formula & system & method & remark & result \\
\hline
amorphous In-Ga-Zn oxide (In:Ga:Zn = 2:3:1) & O atom (bonded to 1 In and 2 Ga; 2.71 Å from the defect) at an O vacancy with one H 3.0 Å away (charge -1; as H on metal; the missing O was bonded to 2 Ga and 1 Zn; the metals nearest to the vacant site are Zn at 1.8 Å, In at 2.0 Å, In at 2.5 Å, Ga at 3.3 Å and Ga at 3.5 Å) & DFT-r2SCAN & such values missed their lab check; a learned potential made the glass; metals trap two of the electrons, and in HSE06 such forms are almost never as stable as charge +1; includes a lasting rearrangement of the glass & ¹⁷O NMR quadrupolar coupling parameter C_Q 4.66 MHz; quadrupole asymmetry parameter η 0.43 \\
InGaZnO₄ in the amorphous phase & O atom (bonded to 2 Ga and 1 Zn; 3.01 Å from the defect) at an O vacancy (charge +2; the missing O was bonded to 1 In, 1 Ga and 2 Zn; nearest metals Zn at 1.9 Å, Ga at 2.0 Å, Zn at 2.4 Å, In at 2.5 Å and Ga at 3.2 Å) & HSE06 on r2SCAN geometries & such values missed their lab check; a learned potential made the glass & ¹⁷O NMR quadrupolar coupling parameter C_Q 6.31 MHz \\